Computed values

Within r2SCAN+rVV10, IrAg2LiCl8 [P2/m] is found to have a nearest-neighbour Ir–Cl distance of 2.32 angstrom, a nearest-neighbour Ag–Cl distance of 2.49 angstrom and a nearest-neighbour Li–Cl distance of 2.51 angstrom. Within r2SCAN+rVV10, Rb4NaNp3Se8 [R-3m] is found to have a nearest-neighbour Np–Se distance of 2.86 angstrom, a nearest-neighbour Na–Se distance of 3.01 angstrom and a nearest-neighbour Rb–Se distance of 3.35 angstrom. WVMg2O6 [P2_1/c] was studied in r2SCAN+U, where its nearest-neighbour W–O distance equals 1.90 angstrom, its nearest-neighbour V–O distance equals 1.96 angstrom and its nearest-neighbour Mg–O distance equals 2.03 angstrom. Within r2SCAN+rVV10, K2GeBr4 [Fdd2] is found to have a nearest-neighbour Ge–Br distance of 2.50 angstrom and a nearest-neighbour K–Br distance of 3.21 angstrom. half-Heusler TaFeSb [F-43m] was studied in r²SCAN, where its nearest-neighbour Fe–Sb distance equals 2.56 angstrom and its nearest-neighbour Ta–Fe distance equals 2.56 angstrom. Mg2NaKSb2 [P4mm] was studied in r2SCAN+rVV10, where its nearest-neighbour Mg–Sb distance equals 2.89 angstrom, its nearest-neighbour K–Sb distance equals 3.41 angstrom and its nearest-neighbour Na–Sb distance equals 3.47 angstrom. Within r2SCAN+U, Co3Yb2O8 [C2] is found to have a nearest-neighbour Co–O distance of 1.84 angstrom and a nearest-neighbour Yb–O distance of 2.15 angstrom. Hg2SiO4 [Fddd] was studied in r2SCAN+rVV10, where its nearest-neighbour Si–O distance equals 1.64 angstrom and its nearest-neighbour Hg–O distance equals 2.05 angstrom.